With PBE, we obtain for a neutral S-on-Se antisite (site 3 of 4) in Ga2Se2S [P1] (30-atom cell, from the pure elements) an E_f of -0.1 eV.
With rev-vdW-DF2, we obtain for a neutral native Mo interstitial in MoSeTe [P6̄m2, hexagonal] (in-plane strain: -0.75% biaxial, plane: (0001), cell size: 24 atoms, μi = μi(pure element)) an E_f of 3.2 eV.
With r2SCAN, we obtain for a neutral native Ru interstitial in filled skutterudite LaP₁₂Ru₄ (34 atoms per supercell, pure elements as reference) an E_f of 1.4 eV.
Calculations on neutral antisite B on the P sublattice (3-fold site) in BInP₂ [P3m1, trigonal] (36 atoms per supercell, pure elements as reference) with r2SCAN yield an E_f of 2.0 eV.
With PBE, we obtain for a neutral O vacancy (next to 1 Ge, 1 O, 1 Si and 1 Sn) in SnGe2SiO8 [Cmm2] (24-atom cell, from the pure elements) an E_f of 3.5 eV.
With LDA, we obtain for a neutral vanadium-site vacancy in MoN₂V [P6̄m2, hexagonal] (32 atoms per supercell, pure elements as reference) (remark: doubtful: it includes the strain energy of another functional's geometry) an E_f of 3.9 eV.
Calculations on neutral antisite Sb on the Ca sublattice in Ca₂K₃O₆Sb [Fddd, orthorhombic] (24 atoms per supercell, pure elements as reference) with PBEsol yield an E_f of 5.5 eV.
With PBE, we obtain for a neutral Ta interstitial in TaWMoP3 [P3m1] (24-atom cell, from the pure elements) an E_f of 6.7 eV.
Calculations on a neutral O interstitial in HfC [I4/mmm] (under -0.8% of biaxial strain in the (001) plane, 32-atom cell, C-rich) with MACE-MPA-0 (machine-learned potential) yield an E_f of 0.5 eV.
With PBE, we obtain for a neutral B interstitial in Al5BN4P2 [P3m1] (36-atom cell, from the pure elements) (remark: doubtful: it includes the strain energy of another functional's geometry) an E_f of 0.9 eV.
With optB88-vdW, we obtain for a neutral Ta vacancy in TaNbVN3 [P3m1] (24-atom cell, from the pure elements) (remark: doubtful: it includes the strain energy of another functional's geometry) an E_f of 3.7 eV.
Calculations on a neutral Si-site vacancy (site 1 of 2) in GeO₈Si₃ [C2, monoclinic] (24 atoms per supercell, pure elements as reference) with PBE (remark: doubtful: it includes the strain energy of another functional's geometry) yield an E_f of 15.0 eV.
Calculations on neutral antisite Ga on the As sublattice in Al₂AsGaSb₂ [Cm, monoclinic] (30 atoms per supercell, pure elements as reference) with PBE (remark: doubtful: it includes the strain energy of another functional's geometry) yield an E_f of 2.0 eV.
With r²SCAN+D3(BJ), we obtain for a neutral H-site vacancy (site 2 of 2) in CdH₄O₄Zn [P2/m, monoclinic] (30 atoms per supercell, pure elements as reference) an E_f of 2.6 eV.
Calculations on a neutral As-site vacancy (next to 3 Al and 1 Ga) in AlAsGaN [P3m1, trigonal] (32 atoms per supercell, pure elements as reference) with r2SCAN yield an E_f of 1.9 eV.
With PET-OMat-S (machine-learned potential), we obtain for a neutral Li interstitial in 2H-Se₂W (selenium-rich, 24 atoms/cell) (remark: doubtful: it includes the strain energy of another functional's geometry) an E_f of -0.3 eV.